{"compound": "tetragonal Br2 Cl4 Cs2 Se1", "space_group": "I4/mmm", "method": "HLE16", "electron effective mass [m_e]": 1.06}
{"compound": "hexagonal Li1 Mg1 Sb1", "space_group": "P6₃mc", "method": "PBEsol", "electron effective mass [m_e]": 0.29}
{"compound": "tetragonal B1 In1 N2", "space_group": "P4̄m2", "method": "r2SCAN", "electron effective mass [m_e]": 0.18}
{"compound": "CuFe2IO6", "space_group": "R3", "method": "HISS", "remark": "doubtful", "electron effective mass [m_e]": 7.98}